Calculated properties

perovskite CaTiO3 with 4 Ba for Ca and 4 Hf for Ti in 8 formula units, one quasi-random cell, stress-free, space group P1; DFT (PBEsol) (remark: not checked against measurements); calculated band gap 2.60 eV
cubic Y2O3 [Ia-3], F on O's site next to F on O's site, charge 0, atom: F with 4 Y at 2.32 to 2.46 Å, 1 F at 2.48 Å and 4 O at 2.58 to 2.71 Å, part of the defect; PBEsol ΔSCF on r2SCAN geometries (remark: such values missed their lab check, which had only other elements); core-level F 1s binding-energy shift (relative to F on O's site at charge +1) -1.41 eV
heavily silicon-doped AlAs (F-43m, 1.4×10²¹ dopant atoms/cm³ on 6.25% of the arsenic sites), neutral dopants in a periodic supercell, undoped r2SCAN lattice parameters, without SOC; DFT (r2SCAN) (remark: not checked against measurements); number of free holes per dopant 1
V_P near the interface of Al2O3 with the In-terminated (001) face of InP, depth 8.0 Å into InP from interface 1 (top cation-terminated InP(001)/Al2O3 interface), bonded to 4 In; hybrid DFT (HSE06) (remark: one site in one model; a metastable level; this method missed its lab check); transition level above valence band of InP (+1/0) 1.12 eV; transition level below conduction band of InP (+1/0) 0.20 eV; transition level above valence band of amorphous Al2O3 (+1/0) 2.90 eV; transition level below conduction band of amorphous Al2O3 (+1/0) 2.53 eV; transition level above valence band of InP (0/-1) 0.99 eV; transition level below conduction band of InP (0/-1) 0.33 eV
amorphous gallium-zinc oxide (1:1 Ga:Zn), O atom (bonded to 3 Zn at 1.90 to 1.95 Å), defect-free, melt-quenched sample 5; r2SCAN with semicore states (remark: such values missed their lab check; a learned potential made the glass); quadrupole coupling C_Q of ¹⁷O 2.60 MHz
α-cristobalite SiO2(101) surface with 4.9 single silanol groups per nm², band of the torsion of CH3 bonded to N (mixed with the skeletal bend at Hf bonded to three N and two O; rock of CH3 bonded to N; 2 modes per cell) at the reacting site after the step B-O-H* + Hf(NMe2)4 → B-O-Hf(NMe2)3* + HNMe2 (earlier: BCl3 binds at O-H and loses Cl as HCl, then H2O replaces the grafted group's Cl with OH, releasing HCl (twice)), cell area 1.6 nm²; rev-vdW-DF2 (remark: such values missed their lab check in r2SCAN+rVV10; the product may have lower forms; less sure, as it couples to atoms that were held); harmonic wavenumber (intensity-weighted mean) 320 cm-1
Rh(CH2CHCH2)(CO)2* → Rh(CH2CHCH2)(CO)* + CO* on Rh(111) precovered with 7.9 O atoms/nm², surface cell area 1.01 nm²; RPBE//rev-vdW-DF2 (remark: the saddle has no imaginary mode on a rigid slab; the layer rearranges into a higher form than its reference, and a lower one may exist; the search may have missed a lower arrangement of the layer); energy of the transition state relative to the gas-phase reactant 0.39 eV; energy of the transition state less that on the clean surface, both relative to the gas 1.80 eV
H at an interstitial site in amorphous In-Hf oxide (In:Hf = 5:1 at. ratio), simulation cell of 155 atoms, sample ID 6, Fermi level at the conduction band bottom, energies vs. ½H2; HISS (remark: a learned potential made the glass; not checked against measurements); formation energy at the most stable site (charge +1) -1.11 eV; formation energy at the most stable site (charge -1, counting only the hydride at -1) 0.47 eV
In_Al near the a-Al2O3/a-InGa3Zn2O8 interface, 0.1 Å into the amorphous InGa3Zn2O8 from interface 1, at a site bonded to 5 O, Fermi level at the VBM of amorphous InGa3Zn2O8, against tetragonal In and fcc Al; HISS (remark: one site in one model; a hybrid's energy for a metal is a doubtful reference; not checked against measurements); formation energy (charge 0) 4.99 eV
amorphous Ga2O3, Ga atom (bonded to 4 O; 2.40 Å from the defect) at an O vacancy holding two H (charge 0; as two H on metals; the missing O was bonded to 3 Ga; nearest metals Ga at 1.7 Å, Ga at 2.1 Å, Ga at 2.9 Å, Ga at 3.2 Å and Ga at 3.5 Å); DFT (r2SCAN) (remark: not checked against measurements; a learned potential made the glass; with the core hole its sign may differ); initial-state Ga 1s binding-energy shift (relative to its element's mean in the defect-free film) 0.28 eV; initial-state Ga 1s binding-energy shift (relative to the same atom without the defect) -0.13 eV
the reaction SiBr3N(CH3)2* → SiBr2N(CH3)2* + Br* on Si-terminated ZrSi2(021) (axes c < a < b); rev-vdW-DF2 (remark: not checked against measurements); reaction energy (each species adsorbed separately) -1.59 eV
O vacancy near the interface of orthorhombic HfO2(100) on amorphous SiO2, at a depth of 2.1 Å in amorphous SiO2 from interface 2, 2-fold coordinated by Si; HISS (remark: one site in one model; not converged with the cell's size; the same calculation in HSE06 missed its lab check); transition level above valence band of orthorhombic HfO2 (+2/0) 2.07 eV
the first intermediate in the aqueous cleavage of the Ga-O bond of Ga(OH)2(H2O)-OGa(OH)2(H2O) (a cluster model of Ga2O3) by HF2⁻, 3 further explicit waters, etchant at 1 mol/L, a path on which the metal first binds the new group; at this point: with the bond whole and a new group other than water on the metal; ωB97M-V/SMD//B3LYP-D4; Ga-F Wiberg bond order (new bond) 0.51
F-43m GaSb containing 5.5×10²⁰ cm⁻³ of Si_Ga defects (3.12% of Ga sites), ordered doping with neutral centers, lattice parameters constrained to undoped r2SCAN+rVV10 values, excluding spin-orbit coupling; LAK on r2SCAN geometries (remark: not checked against measurements; the sampled k-points may miss some valleys); Fermi level above the conduction band edge 0.430 eV
amorphous indium-zinc oxide (5:1 In:Zn), O atom (bonded to 4 In at 2.05 to 2.47 Å) (the higher in coupling of 2 such), defect-free, melt-quenched sample 7; LAK on r2SCAN geometries (remark: such values missed their lab check; a learned potential made the glass); quadrupole coupling C_Q of ¹⁷O -3.04 MHz
cubic metallic silver [Fm-3m], unsupported (111) film with a thickness of 0.71 nm, made, 3 atomic layers thick, top surface covered by an ordered hydrogen overlayer at 6.9 atoms nm⁻²; DFT (r2SCAN) (remark: this method missed its lab check on elements' work functions; the adsorbed layer is unstable against desorbing as molecules); work function (mean of the top and bottom faces) 4.52 eV
initially adsorbate-free Mo(110) slab with S added at an areal density of 7.2 nm⁻², recoil ejection of S from the surface, momentum imparted along the outward normal to S lying 0.01 Å below the uppermost atom and held to the surface by 4 S-Mo bonds, 0.84 nm² surface cell at 0 K; DFT (r2SCAN); mean length of its S-Mo bonds to the surface (before the kick) 2.60 Å; Bader charge of the kicked S (before the kick) -0.69 e; mean Bader charge of the Mo bonded to it (before the kick) 0.30 e
β-trisilicon tetranitride, Si_N–Si_N pair, charge -1, spin 1/2, on the N site with 3 Si at a mean 1.73 Å and the N site with 3 Si at a mean 1.73 Å, about C1 symmetry, nucleus: N with 3 Si at 1.69 to 1.77 Å, 1.77 Å from the atom with the most spin; hybrid DFT (HSE06) (remark: this charge is never the stable one); principal ¹⁴N hyperfine value (smallest in size) 33.0 MHz; principal ¹⁴N hyperfine value (middle in size) 33.6 MHz; principal ¹⁴N hyperfine value (largest in size) 49.6 MHz; core-polarization part of the isotropic ¹⁴N hyperfine coupling -4.57 MHz
monoclinic indium gallium zinc oxide [P2/m], F_i–Sn_Ga pair, ordered cations, spin moment of 1 μB in the +1 charge state and 0 μB in the 0 charge state; hybrid DFT (HSE06); mass-weighted displacement ΔQ between the charge states (+1/0) 5.10 amu^½ Å; largest displacement of an atom between the charge states (+1/0) 0.61 Å
trigonal tantalum heminitride [P-31m], Cr_Ta defect; optB86b-vdW on r2SCAN geometries; magnetic moment of Cr 1.61 μB
amorphous HfO2 with 6.7 F per nm², F atom (bonded to C; one of 6 alike) of intact adsorbed hexafluoroacetylacetone (enol), coverage 0.84 per nm²; HSE06 ΔSCF on r2SCAN+rVV10 geometries (remark: its lab check passed, but had no case like this; one small patch, and a learned potential made the glass; the surface is metastable, as it has a lower form; a bond of the surface opens); core-level F 1s binding energy (from the vacuum level of the adsorbate-free surface, calibrated to one measured line) 693.60 eV
interstitial C at the Σ27 35.4° asymmetric GB (1 -4 1)/(-11 -4 5) in fcc Ir, number 76 of 148 candidate sites, most stable first, ranked by a machine-learned force field, solute areal density 1.06 nm⁻²; PBEsol + spin-orbit coupling + Landauer transport (remark: the same calculation in r2SCAN missed its lab check on pure metals' clean boundaries; the solute changed the boundary's structure); specific resistance added to the clean boundary's 0.062 fΩ m²; specific resistance 0.710 fΩ m²; mean electron reflection probability (incident from the (1 -4 1) grain) 58.0 %; mean electron reflection probability (incident from the (-11 -4 5) grain) 57.7 %; Landauer conductance per area 0.8144 ×10¹⁵ S/m²
amorphous indium gallium zinc oxide with an atomic ratio of In:Ga:Zn = 3:2:1, O atom (bonded to 1 In, 1 Ga and 1 Zn; 3.45 Å from the defect) at an O vacancy holding two H (charge +2; as one H on metal and a hydroxyl; the missing O was bonded to 2 In and 2 Ga; nearest metals Ga at 1.7 Å, In at 2.3 Å, In at 2.4 Å, Ga at 2.6 Å and In at 3.5 Å); DFT (r2SCAN) (remark: not checked against measurements; a learned potential made the glass; without the cell's charged background, about 0.2 eV higher per unit of positive charge; with the core hole its sign may differ); initial-state O 1s binding-energy shift (relative to its element's mean in the defect-free film) 0.35 eV; initial-state O 1s binding-energy shift (relative to the same atom without the defect) 0.24 eV
hydroxylated α-Al2O3(0001), with 15.3 bridging OH per nm², etch step *Al + *OH + HF(g) + H2O(g) → *Al-F + H2O(g) + H2O(g) (HF turning OH into H2O, with H2O as the proton's relay), 1.37 nm² cell; r2SCAN+rVV10 (remark: not checked against measurements; a better way to the gas may need less; a lower path may exist; a surface atom is also pulled from its site); overall barrier (largest rise from any state to a later one, desorption included) 3.30 eV
tetragonal PbTiO3(001) thin film (space group P4mm) with chromium (001) top and bottom electrodes shorted together, 16 cation planes thick, ending in TiO2 below and PbO above, bcc Cr strained to fit the film, abrupt single-domain model, at the bottom electrode; r2SCAN+rVV10 (remark: this method missed its lab check; carriers spilled into the film in r2SCAN+rVV10, so barriers and fields reflect a pinned band edge, not the interface; sensitive to the k-mesh; includes any change in the interface's bonding); change in the electron barrier on polarization switching (pointing away from the electrode minus toward it) 0.55 eV; effective screening length 0.028 Å
amorphous gallium-zinc oxide (1:5 Ga:Zn), Ga atom (bonded to 4 O; 3.03 Å from the defect) at an O vacancy (charge 0; the missing O was bonded to 1 Ga and 3 Zn; nearest metals Zn at 1.4 Å, Zn at 1.8 Å, Zn at 1.9 Å, Ga at 3.0 Å and Zn at 3.4 Å); DFT (r2SCAN) (remark: not checked against measurements; a learned potential made the glass; includes a lasting rearrangement of the glass; with the core hole its sign may differ); initial-state Ga 1s binding-energy shift (relative to its element's mean in the defect-free film) 0.14 eV; initial-state Ga 1s binding-energy shift (relative to the same atom without the defect) 0.10 eV
N_O near the a-HfO2/a-In3GaZn2O8 interface, z = 0.5 Å into a-In3GaZn2O8 (z = 0 at interface 1), bonding neighbors: 1 Ga, 1 Hf, 1 Zn; hybrid DFT (HSE06) (remark: one site in one model; a metastable level; the glass itself may hold the carrier; this method missed its lab check); transition level above valence band of amorphous In3GaZn2O8 (+1/0) 1.28 eV; transition level below conduction band of amorphous In3GaZn2O8 (+1/0) 0.99 eV; transition level above valence band of amorphous HfO2 (+1/0) 1.67 eV; transition level below conduction band of amorphous HfO2 (+1/0) 3.88 eV
second transition state in the aqueous cleavage of the Si-O bond of Si(OH)3-OC(O)CH3 (a cluster model of deposited SiO2) by acid hydrolysis with H3O⁺, 3 further explicit waters, etchant at 1 mol/L, associative path; at this point: Si-O breaks and H transfer; ωB97M-V/SMD//B3LYP-D4; Si-O Wiberg bond order (bond to the leaving group) 0.22; intrinsic atomic orbital charge on the central Si 1.92 e; intrinsic atomic orbital charge on the leaving O -0.57 e
O_i near the interface between amorphous Al2O3 and β-Ga2O3(-201), a-Al2O3 side, 3.1 Å from interface 1, nearest neighbors 2 Al and 1 O (q = +2), 3 Al (q = -2); TASK (remark: one site in one model; the same calculation in HSE06 missed its lab check); transition level above valence band of β-Ga2O3 (0/-2) 2.21 eV
amorphous indium-gallium oxide (1:5 In:Ga), O atom (bonded to 1 In and 2 Ga; 2.94 Å from the defect) at interstitial H (charge +1; as a hydroxyl; nearest metals Ga at 2.3 Å, Ga at 2.5 Å, In at 2.8 Å, Ga at 2.8 Å and In at 3.3 Å); DFT (r2SCAN) (remark: not checked against measurements; a learned potential made the glass; includes a lasting rearrangement of the glass; without the cell's charged background, about 0.2 eV higher per unit of positive charge; with the core hole its sign may differ); initial-state O 1s binding-energy shift (relative to its element's mean in the defect-free film) -0.06 eV; initial-state O 1s binding-energy shift (relative to the same atom without the defect) 0.00 eV
surface-hydroxylated m-ZrO2(-111) (4.5 OH_br/nm²), Si atom (bonded to H and 3 C) of intact adsorbed SiHMe3, 0.75 nm⁻² coverage; HSE06 ΔSCF on r2SCAN+rVV10 geometries (remark: not checked against measurements); core-level Si 2p3/2 binding-energy shift (relative to Si bonded to H and 3 C in gaseous SiHMe3) -0.49 eV
reaction Ru(acac)2(CO)2* → Ru(CH3C(O)CC(CH3)O)(acac)(CO)2* + H* on Al-terminated RuAl(100) precovered with 22.3 Ru per nm², 1.61 nm² cell, acac: acetylacetonate; harmonic transition-state theory on optB88-vdW//rev-vdW-DF2 (remark: the same calculation in rev-vdW-DF2 missed its lab check on clean surfaces' barriers; the program warned about an electronic state; the search may have missed a lower arrangement of the layer; may be too fast, as any rise to the separated fragments isn't counted); log10 of the forward rate constant in s⁻¹ (200 °C) 5.9; log10 of the forward rate constant in s⁻¹ (300 °C) 7.2; log10 of the forward rate constant in s⁻¹ (400 °C) 8.2; log10 of the reaction probability per collision from the gas (300 °C) 0.0